First-principles data

Calculations on Tl2HgAuCl6 (space group C2/m) with r2SCAN+rVV10 yield an occupied Au 5d band center relative to the valence band maximum of -3.63 eV, a Cl 3p orbital occupancy per atom of 5.5 and an occupied Cl 3p band center relative to the valence band maximum of -3.11 eV. Calculations on Tl2CuCrBr6 (space group Fm-3m) with r2SCAN+U+rVV10 yield an occupied Cr 3d band center relative to the valence band maximum of -2.69 eV, a Br 4p orbital occupancy per atom of 5.4 and an occupied Br 4p band center relative to the valence band maximum of -2.57 eV. With r2SCAN+rVV10, we obtain for CsTl2AgI4 (space group Cmcm) an occupied Ag 4d band center relative to the valence band maximum of -3.19 eV, an I 5p orbital occupancy per atom of 5.4 and an occupied I 5p band center relative to the valence band maximum of -1.88 eV. With r2SCAN+rVV10, we obtain for PaI3Br (space group C2/m) an occupied Br 4p band center relative to the valence band maximum of -3.93 eV. Calculations on Li2TlMnCl8 (space group P-1) with r2SCAN+U yield an occupied Cl 3p band center relative to the valence band maximum of -1.62 eV. Calculations on RbPaBi2 (space group R-3m) with r2SCAN+rVV10 yield an occupied Bi 6s band center relative to the valence band maximum of -9.71 eV, a Bi 6p orbital occupancy per atom of 3.6 and an occupied Bi 6p band center relative to the valence band maximum of -1.19 eV. With r2SCAN+rVV10, we obtain for Na2EuMgSb2 (space group Pmc21) an occupied Sb 5p band center relative to the valence band maximum of -2.47 eV. Calculations on Rb2HfI2Cl4 (space group I4/mmm) with r2SCAN+rVV10 yield an occupied Cl 3p band center relative to the valence band maximum of -2.29 eV. Calculations on Cs2AgPuI6 (space group C2/m) with r2SCAN+U yield an occupied Pu 5f band center relative to the valence band maximum of -0.93 eV, an I 5p orbital occupancy per atom of 5.4 and an occupied I 5p band center relative to the valence band maximum of -1.70 eV. With r2SCAN, we obtain for CuAl2AsSe2 (space group I-4m2) an occupied As 4p band center relative to the valence band maximum of -3.40 eV, a Se 4p orbital occupancy per atom of 4.7 and an occupied Se 4p band center relative to the valence band maximum of -3.87 eV. With r2SCAN+rVV10, we obtain for Tl2HgCl2 (space group Cmcm) an occupied Cl 3p band center relative to the valence band maximum of -3.02 eV. With r2SCAN+rVV10, we obtain for LiBaInBr4 (space group P21/m) an occupied Br 4p band center relative to the valence band maximum of -2.00 eV.